r²SCAN run on Li3CrS2 [F-43m] finished: atomic volume = 15.8 Å³/atom
PBE run on FeHfTe [F-43m] finished: atomic volume = 18.6 Å³/atom